Calculated properties

Crystal & Space group & Theory & Formation enthalpy [eV/atom] \\
\hline
ZrTiSi$_2$ & P2$_1$/m & r2SCAN+rVV10 & -0.88 \\